DFT results

Crystal; System; Functional; Remark; Bader partial charge on the reacting O atom in the transition-state structure [e]; Bader partial charge on the reacting H atom in the transition-state structure [e]; Bader partial charge on the reacting Mo atom in the transition-state structure [e]; Bader partial charge on the reacting Cl atom in the transition-state structure [e]
OH-terminated amorphous SiO₂ (4.1 OH nm⁻²); "reaction O-H* + MoO2Cl2 → O-MoO2Cl* + HCl at a full inhibitor layer of butyl(dimethylamino)dimethylsilane (bound by SiMe2(nBu)(NMe2) + H* → SiC6H15* + C2H7N; 2.1 per nm²), simulation cell cross-section 1.45 nm²"; r2SCAN+rVV10; "one patch of a glass that a learned potential made; the slab has a lower form"; -1.41; 0.49; 2.55; -0.49